DFT results

We ran MACE-MPA-0 (machine-learned potential) on P incorporated on the Sb sublattice (site 2 of 3) in Al6AsSb5 [C2] (1 in 20) and found that its energy of substitution is -0.6 eV.